r²SCAN predicts that La2FeTe (R-3m) has a total magnetic moment per atom of 0.19 μB per atom. r²SCAN gives Pt7Ni (I4/mmm) (remark: not the ground state) a total magnetic moment per atom of 0.00 μB per atom. HSE06 predicts that Sc2RuAlO6 (R-3, No. 148) has a total magnetic moment per atom of 0.10 μB per atom. TPSS gives FeNiAs (P-62m, No. 189) (remark: not the ground state) a total magnetic moment per atom of 0.68 μB per atom. PBEsol gives vanadium disulfide (VS2) (Pa-3, No. 205) (tetrahedral spin order) a total magnetic moment per atom of 0.00 μB per atom. HSE06 gives KMnVF6 (P312) a total magnetic moment per atom of 0.78 μB per atom. HSE06 gives Sr2CoN2O8 (C2/m, No. 12) a total magnetic moment per atom of 0.23 μB per atom. r²SCAN predicts that Pt3Ni4 (R3, No. 146) has a total magnetic moment per atom of 0.64 μB per atom.